compound	space group	case	method	work function [eV]	experiment
fcc Ir	Fm-3m	(311) surface, 6.9 Å film	v2-sregTM	5.27	Ir (Fm-3m): work function = 5.6 eV (typical value)
Ti<sub>2</sub>CoNi<sub>2</sub>Si<sub>4</sub>	P3m1, No. 156	(11-20) facet, film thickness 3.8 Å	DFT-r2SCAN	4.32	-